First-principles data

Formula; Symmetry; Case; lab value; Functional; Remark; Result
cubic double perovskite Ba2UZnO6; -; neutral uranium-on-zinc antisite, 40-atom cell; -; PBEsol+U; -; calculated energy gap between occupied and unoccupied states 2.629 eV
Ti2Ru3Ni2Al3; P4mm; -; -; PET-OMat-S (machine-learned potential); -; "elastic stiffness c44 87.53 GPa; Poisson's ratio from the Hill-averaged bulk and shear moduli 0.272; isotropic aggregate VP 6.483 km/s; transverse elastic wave velocity in the polycrystal 3.626 km/s; Debye temperature (elastic) 504.7 K"
Y4OsBr4; C2/c; Re substituting for Os, 1 in 4; -; vdW-DF2; doubtful; "net μ_spin per cell 0.274 μB; largest atomic spin magnetic moment 0.017 μB"
La2Nb25C27; #166; long dopant–dopant distance; -; SG4; -; average DOS within approximately ±0.4 eV of the Fermi level 0.367 states/eV per atom
Pb3CdSnTe5(010) surface; #8; 4.5 Å thin film; -; HISS; -; calculated bandgap 1.90 eV
MgV4O10; P-1; neutral V vacancy (4-fold site), 30-atom cell, from the pure elements; -; DFT-r2SCAN; -; formation energy E_f 9.66 eV
GeSc2Te4; I-4m2; -; -; DFT-r2SCAN; -; calculated bandgap 0.48 eV
Sc5GeSe5; #12; -; -; r²SCAN+SOC; -; calculated bandgap 0.00 eV
Mo2CuAl9; P312; neutral Mo vacancy (next to 12 Al), 36-atom cell, from the pure elements; -; DFT-r2SCAN; -; formation energy E_f 3.10 eV
Y2MnSe4; I41/amd; -; -; HISS; -; "calculated widest gap in the density of states around EF 2.044 eV; calculated energy gap between occupied and unoccupied states 2.044 eV; largest atomic spin magnetic moment 4.621 μB"
AlFe26; #225; -; -; TM; -; "average DOS within approximately ±0.4 eV of the Fermi level 1.048 states/eV per atom; near-EF spin polarization -60.91 %; largest atomic spin magnetic moment 2.638 μB"
Al2B4N5P; #146; sheet, layer count 2; -; r²SCAN+D3(BJ); doubtful; IP 5.55 eV
LaY5Al4; #123; -; -; r²SCAN+SOC; doubtful: it includes the strain energy of another functional's geometry; enthalpy of formation -0.37 eV/atom
V2Ni3; #63; -; -; DFT-r2SCAN; -; net magnetization 0.40 Bohr magnetons per atom
WPt3CuAg; #139; -; -; LDA (VWN); -; average DOS within approximately ±0.4 eV of the Fermi level 0.650 states/eV per atom
Na8Mo2N4SO3; #1; -; -; DFT-r2SCAN; -; average electron effective mass 1.06 m_e
Ta3NbW8; #156; V_W[0] center (site 1 of 8), calculated in a cell of 36 atoms; -; DFT-r2SCAN; -; "mean outward NN displacement Δr around the defect -0.036 Å; largest host-atom relaxation distance 0.104 Å"
AgAuPdSn; F-43m; -; -; PET-OMat-S (machine-learned potential); -; compression modulus 103 GPa
BaSrGa4O8; #162; Li_i[0] center, calculated in a cell of 42 atoms; -; DFT-r2SCAN; -; "calculated widest gap in the density of states around EF 3.456 eV; calculated energy gap between occupied and unoccupied states 0.000 eV"
Ti4Zn; #139; Ta_Ti center (next to 12 Ti), on 1 of 20 sublattice sites; -; DFT-HSE06; -; substitution energy E_sub 0.10 eV
GeNb2SiSb2; #115; -; -; AM05; -; average DOS within approximately ±0.4 eV of the Fermi level 0.246 states/eV per atom
wolframite-type MgWO4; P2/c; Ir substituting for W, 1 in 8; undoped MgWO4 (wolframite, P2/c): band gap 4.06 eV (direct, optical absorption); HSEsol; -; "calculated widest gap in the density of states around EF 2.308 eV; calculated energy gap between occupied and unoccupied states 2.308 eV; net μ_spin per cell 3 μB"
MnNi5Sb; P4/mmm; neutral Sb vacancy, 28-atom cell, from the pure elements; -; DFT-r2SCAN; -; formation energy E_f 3.18 eV
YScAuAg; -; (110) film, about 10 Å thick; -; DFT-r2SCAN; -; average DOS within approximately ±0.2 eV of the Fermi level 0.849 states/eV per atom
Be3ZnSe4; #215; Bi_Se center, on 1 of 32 sublattice sites; -; DFT-r2SCAN; -; "cell parameter a 5.314 Å; average distance from the impurity site to the 4 nearest atoms 2.501 Å; relative change in volume per atom 1.190 %"
Sr2Pd; I4/mcm; (101) surface, 12.7 Å film; -; DFT-r2SCAN; -; γ_surf 0.50 J/m²
CaRuAsF(100) surface; #129; 8.1 Å thin film; -; rev-vdW-DF2; -; work function 4.01 eV
IrCo4(001) surface; #139; 8.5 Å thin film; -; DFT (LDA); -; "average DOS within approximately ±0.2 eV of the Fermi level 1.675 states/eV per atom; near-EF spin polarization -33.31 %; largest atomic spin magnetic moment 1.796 μB"
Nb2PtAl3; #194; -; -; DFT-r2SCAN; -; "mass per unit volume 8.214 g/cm3; mean nearest-neighbour (NN) spacing 2.624 Å; cell parameter a 5.196 Å; cell parameter along the c axis 7.986 Å; average distance between Pt and its 6 nearest neighbours 2.520 Å"
MnBSi; #11; -; -; MACE-MPA-0 (machine-learned potential); -; average volume per atom 10.1 Å^3/atom
CdZn7S7Se; #6; V_S[0] center (site 4 of 7), pure-element reservoirs, 32-atom supercell; -; DFT-PBEsol; -; formation energy E_f 3.65 eV
HfSn3S5Se3; #6; -; -; PET-MAD-S 1.6+D3(BJ) (machine-learned potential); -; average volume per atom 24.1 Å^3/atom